DFT results

| formula | space group | system | theory | remark | result |
|---|---|---|---|---|---|
| OsAl | Pm-3m | Cu migration by the vacancy mechanism, on Os's site, paired with a vacancy of Os | RPBE on r2SCAN geometries | the same calculation in r2SCAN missed its lab check; an upper bound | activation energy of diffusion at a fixed vacancy concentration 2.64 eV |
| initially bare α-Al2O3(0001), then modified (O replaced by 2 Cl: 5.1 per nm²) | - | recoil ejection of AlCl from the surface, kick along the outward normal to the group fragment of 1 Al and 1 Cl as a whole with ligands that it shared with its neighbours, which has 2 Al-O, 2 Al-Cl and 1 Cl-Al bonds to the surface and whose Al lies 4.32 Å below the highest atom, 1.37 nm² cell at 0 K, one trajectory after a recoil of 9.972 eV, the departing fragment being the kicked atoms with any ligands that hung on them, less any that have broken away | r2SCAN molecular dynamics | may be off, as the trajectory didn't conserve energy well | kinetic energy of the departing fragment along the normal (at 172.34 fs) 0.13 eV; kinetic energy of the departing fragment along the normal (at 583.57 fs) 0.06 eV; kinetic energy of the departing fragment along the normal (at 643.56 fs) 0.06 eV; kinetic energy of the departing fragment along the normal (at 709.56 fs) 0.30 eV |
| wet-etch reaction in which aqueous F⁻ breaks the Si-Si bond of silicon modeled as a SiH₂(SiH₃)-SiH₃ cluster | - | 6 additional explicit water molecules, 1 M etchant, associative pathway, not the lowest path found | ωB97M-V/SMD//B3LYP-D4 | this method missed its lab check; rough, as a constrained structure stands in for a saddle | Gibbs energy barrier at 25 °C (largest rise from the reactants or any minimum reached first) 103.0 kJ/mol |
| first intermediate in the aqueous oxidation of the Si-Si bond of SiF3-SiH3 (a cluster model of silicon) by HO2⁻ | - | 3 further explicit waters, etchant at 1 mol/L, multistep oxidation; at this point: adduct | ωB97M-V/SMD//B3LYP-D4 | - | intrinsic atomic orbital charge on the leaving Si 0.26 e; Si-O Wiberg bond order (new bond) 0.70 |